Simulation summary

cubic Al₃Zn(111) surface in Pm3̄m, 7.0 Å thick layer by PET-MAD-S 1.6 (machine-learned potential) → surface energy 0.88 J/m2
orthorhombic ordered MoGe₀.₅Si₁.₅(010) surface in Amm2, 4.6 Å thick layer by PBEsol → surface energy 2.22 J/m2
wurtzite cadmium telluride(101̄0) surface, 4.0 Å thick layer by r2SCAN → surface energy 0.22 J/m2
tetragonal ordered W₀.₅Mo₀.₅GeSi(110) surface in P4mm, 4.6 Å thick layer by PET-OMat-S (machine-learned potential) → surface energy 1.69 J/m2
tetragonal rutile stannic oxide(100) surface, 7.2 Å thick layer by SevenNet-0 (machine-learned potential) → surface energy 1.03 J/m2
orthorhombic titanium digermanide(010) surface in Immm, 7.0 Å thick layer by PBEsol → surface energy 1.63 J/m2
orthorhombic barium iodide(001) surface, 5.3 Å thick layer by r2SCAN (remark: doubtful: it includes the strain energy of another functional's geometry) → surface energy 0.07 J/m2
InGaSb2 in P3m1, (11-20) surface, 4.5 Å film by PBE (remark: doubtful: it includes the strain energy of another functional's geometry) → surface energy 0.28 J/m2
rhombohedral CuAl₇(112̄0) surface in R3̄m, 5.7 Å thick layer by PBE → surface energy 0.96 J/m2
gallium(III) nitride(101̄0) surface, 5.6 Å thick layer by LDA (remark: doubtful: it includes the strain energy of another functional's geometry) → surface energy 1.86 J/m2
tetragonal FeCo₂Pt₃(110) surface in P4/mmm, 5.6 Å thick layer by MACE-MPA-0 (machine-learned potential) → surface energy 2.06 J/m2
SnGe2SeTe2 in P3m1, (11-20) surface, 6.3 Å film by PBEsol → surface energy 0.42 J/m2
orthorhombic titania(001) surface in Pnma, 9.1 Å thick layer by PBE+rVV10L (remark: doubtful: it includes the strain energy of another functional's geometry) → surface energy 0.81 J/m2; vs measured: TiO2 (rutile, P42/mnm): mean surface energy 2.2 J/m² (calorimetry)
trigonal In₃AlGa₂P₃As₃(101̄0) surface in P31m, 18.5 Å thick layer by PBE+D3(BJ) → surface energy 0.56 J/m2
trigonal V₃CN₂(101̄0) surface in P3̄m1, 7.6 Å thick layer by PBE → surface energy 2.09 J/m2
polar orthorhombic hafnia(100) surface in Pca2₁, 7.8 Å thick layer by LDA (remark: doubtful: it includes the strain energy of another functional's geometry) → surface energy 1.92 J/m2
TiAl3-type TaGa₃(100) surface, 3.8 Å thick layer by PBEsol → surface energy 1.79 J/m2
tetragonal PdNi₂(101) surface in I4/mmm, 10.3 Å thick layer by PBE → surface energy 1.83 J/m2
tetragonal AgCu(110) surface in P4/nmm, 5.9 Å thick layer by PET-OMAD-S (machine-learned potential) → surface energy 1.37 J/m2
tetragonal gallium orthophosphate(100) surface in I4̄, 7.4 Å thick layer by PBEsol → surface energy 0.92 J/m2
Ta2NbCN2 in Amm2, (010) surface, 4.6 Å film by MACE-MPA-0 (machine-learned potential) → surface energy 2.76 J/m2
monoclinic ordered Sn₀.₄Ge₀.₆Se₀.₄Te₀.₆(010) surface in Cm, 4.2 Å thick layer by PBE (remark: doubtful: it includes the strain energy of another functional's geometry) → surface energy 0.11 J/m2
monoclinic ordered Sc₀.₆In₀.₂Al₀.₂N(010) surface in Cm, 4.5 Å thick layer by r2SCAN (remark: doubtful: it includes the strain energy of another functional's geometry) → surface energy 1.08 J/m2
orthorhombic NaGeNO(100) surface in Pca2₁, 14.0 Å thick layer by PBEsol → surface energy 1.09 J/m2
orthorhombic TiPtGe₂(100) surface in Pmn2₁, 7.4 Å thick layer by PET-MAD-S 1.6 (machine-learned potential) → surface energy 1.40 J/m2
tetragonal RuPd₂NiGe₂(100) surface in P4/nmm, 5.5 Å thick layer by SevenNet-0 (machine-learned potential) → surface energy 1.38 J/m2
monoclinic ordered TiGe₀.₅Si₁.₅(100) surface in C2, 8.4 Å thick layer by r2SCAN (remark: doubtful: it includes the strain energy of another functional's geometry) → surface energy 1.77 J/m2
tetragonal ZrCuSiP(100) surface in P4/nmm, 3.6 Å thick layer by LDA (remark: doubtful: it includes the strain energy of another functional's geometry) → surface energy 2.06 J/m2
rhombohedral ordered Mg₀.₂Zn₀.₈S₀.₈Se₀.₂(112̄0) surface in R3m, 5.8 Å thick layer by r2SCAN → surface energy 0.56 J/m2
orthorhombic YAlSi(110) surface in Cmcm, 3.7 Å thick layer by PET-MAD-S 1.6 (machine-learned potential) → surface energy 1.47 J/m2
IrSn4 in Ccce, (001) surface, 6.3 Å film by r2SCAN+SOC (remark: doubtful: it includes the strain energy of another functional's geometry) → surface energy 0.94 J/m2
monoclinic ordered Cs₀.₅Rb₀.₅GaS₂(100) surface in C2, 7.1 Å thick layer by PBE → surface energy 0.12 J/m2